- Ge15As8Te3Br (space group Pm-3n): r2SCAN+rVV10 density 5.94 g/cm³, cohesive energy 3.51 eV/atom, states at Fermi level 0.287 per eV per atom
- Fe4Pt5B (space group P1): r²SCAN density 14.87 g/cm³, cohesive energy 5.49 eV/atom, states at Fermi level 0.581 per eV per atom
- Mg10Cd4SnTe16 (space group Pma2): r2SCAN+rVV10 density 4.49 g/cm³, energy above competing phases 19 meV/atom, cohesive energy 2.96 eV/atom
- Sc3SbS3 (space group I4132): r²SCAN density 3.63 g/cm³, energy above competing phases 83 meV/atom, cohesive energy 5.18 eV/atom
- La2PtSe2 (space group Pnma): r2SCAN+rVV10 density 7.62 g/cm³, energy above competing phases 124 meV/atom, cohesive energy 5.83 eV/atom
- NbB2 (space group P-3m1): GGA-PBEsol density 6.49 g/cm³, energy above competing phases 268 meV/atom, states at Fermi level 0.36 per eV per atom; vs experiment: NbB2 (hexagonal, P6/mmm): density = 6.8 g/cm³ (298 K)
- L21 Au2MnAl: r²SCAN density 12.25 g/cm³, energy above competing phases 16 meV/atom, cohesive energy 3.78 eV/atom, states at Fermi level 0.36 per eV per atom
- Ac5Ni2Pd2In (space group Cmcm): r²SCAN density 9.06 g/cm³, cohesive energy 4.22 eV/atom, states at Fermi level 0.697 per eV per atom
- W2Te3Se (space group Pmn21): r2SCAN+rVV10 density 9.09 g/cm³, energy above competing phases 12 meV/atom, cohesive energy 4.73 eV/atom, states at Fermi level 0.18 per eV per atom
- Pt14CuGe (space group P4/mmm): r²SCAN density 19.76 g/cm³, energy above competing phases 22 meV/atom, cohesive energy 5.56 eV/atom, states at Fermi level 1.23 per eV per atom
- MgSc2O4 (space group Fd-3m): GGA-PBEsol density 3.57 g/cm³, energy above competing phases 43 meV/atom
- TaN (space group Pm): revTPSS density 14.65 g/cm³, states at Fermi level 0.08 per eV per atom; vs experiment: TaN (hexagonal, P-62m): density = 14.36 g/cm³ (theoretical (X-ray) density)